Simulation summary

According to HISS, O-deficient site (V_O) with added S close to the a-HfO₂/a-In₂O₃ interface (2.0 Å into the a-HfO₂ from interface 1) (remark: one site in one model; shallow levels aren't counted; includes a wider rearrangement of the stack; a more oxidized form may be more stable) has a stable charge with the Fermi level at the VBM of amorphous In2O3 of 6 e.